When the gas-phase dissociation IrO(OH)2⁻ → IrO(OH)⁻ + OH is calculated with ωB97M-V//ωB97X-D3(BJ) (remark: not checked against measurements; a ground state's spin is unsure), the dissociation energy at 0 K is 2.84 eV. We ran DD-PBE0 on one N atom replacing one O atom in amorphous In-Ga-Zn oxide (In:Ga:Zn atomic ratio 10:1:1) (at an O site originally bonded to Zn at 1.97 Å, In at 2.13 Å, Ga at 2.15 Å, In at 2.21 Å, Fermi level at the conduction band minimum, against ½N2 and ½O2) (remark: a learned potential made the glass; not checked against measurements, and a related check on crystals missed; a single hole may be bound too weakly; one site in one model) and found that its formation energy (charge 0) is 4.64 eV. When AbA/CaC/AcA-stacked 3-layer MoSe2 (sites lettered from the bottom, anions in capitals) is calculated with rev-vdW-DF2 (remark: not checked against measurements), the valence band maximum relative to the vacuum above is -5.262 eV and the conduction band minimum relative to the vacuum above is -4.258 eV. We ran r²SCAN ΔSCF on r²SCAN+rVV10 geometries on a surface Ru atom (bonded to H, 6 Al and 4 Ru, and to C and Hf of the adsorbate; 0.2 Å above the adsorbate-free surface's top heavy atom) beside reacted HfCp(NMe2)3 (split into C11H22HfN3 (on Al and Ru) and H (on Ru)) on bare RuAl(110) (coverage 1.00 per nm²) (remark: its lab check passed, but had no case like this; other products may be lower) and found that its core-level Ru 3d5/2 binding-energy shift (relative to the substrate's own line) is 0.73 eV, its initial-state part of the Ru 3d5/2 shift (relative to the substrate's own line) is 0.54 eV and its final-state (screening) part of the Ru 3d5/2 shift (relative to the substrate's own line) is 0.19 eV. When splitting of chemisorbed SiBrCl3 into adsorbed SiCl3 and a bromine adatom on Si-terminated Mo3Si(110) is calculated with optB88-vdW//rev-vdW-DF2 (remark: the same calculation in rev-vdW-DF2 missed its lab check; DFT didn't follow the whole path), the energy of the transition state relative to the gas-phase reactant is -0.38 eV. When the gas-phase reaction Al2Me6 → 2 AlMe3 is calculated with ωB97M(2)//PBE0-D3(BJ), the dissociation enthalpy at 298 K is 82.4 kJ/mol. We ran B2GP-PLYP-D3(BJ)//ωB97X-D3(BJ) on the gas-phase dissociation In(SiCl3)Cl2 → InCl2 + SiCl3 (remark: not checked against measurements) and found that its bond dissociation energy at 0 K is 2.55 eV. We ran harmonic transition-state theory on RPBE//rev-vdW-DF2 on the reaction Ir(C2H5)Cl2* → IrCl2* + C2H5* on Ir(111) (remark: only an estimate, as no saddle converged) and found that its log10 of the forward rate constant in s⁻¹ (200 °C) is 7.2, its log10 of the forward rate constant in s⁻¹ (300 °C) is 8.1 and its log10 of the forward rate constant in s⁻¹ (400 °C) is 8.8. We ran TASK on r²SCAN geometries on 3C-SiC (F-43m) with In on 3.12% of the Si sites (1.5×10²¹ cm⁻³) (periodic array of neutral dopants, at the undoped r2SCAN lattice, no spin-orbit coupling) (remark: not checked against measurements; its carriers are neither clearly free nor bound) and found that its shift of the conduction band edge on doping (aligned at the host's cores) is 0.120 eV, its spectral weight kept by the conduction band edge is 96 %, its share of the conduction band edge on In is 3.3 % and its spin splitting of the conduction band edge (minority minus majority) is 0.003 eV. When an In atom (bonded to 6 O at 2.11 to 2.29 Å) in amorphous InGaZnO_x (In/Ga/Zn molar ratio 4/1/1) (defect-free, quenched sample 2) is calculated with HSE06 on r²SCAN geometries (remark: such values missed their lab check, which had only other elements; a learned potential made the glass), the quadrupole coupling C_Q of ¹¹⁵In is -128 MHz. When Sb on Zr's site in HfZrO4 (space group P21) (an ordered alloy, with the pure elements as reservoirs) is calculated with HSE (remark: a hybrid suits this metal reservoir poorly; not checked against measurements), the formation energy with Fermi level in mid gap is 7.43 eV, the most stable charge with Fermi level in mid gap is 1 e, the formation energy with Fermi level at valence band top (charge +1) is 4.56 eV and the formation energy with Fermi level at valence band top (charge -1) is 11.07 eV. When the N + La system (two neutral atoms in free space) (lowest electronic state found, head-on collision, by centre-of-mass energy) is calculated with scalar-relativistic MP2 (remark: not checked against measurements), the distance of closest approach (at 1000 eV) is 0.4592 Å and the distance of closest approach (at 3000 eV) is 0.2969 Å.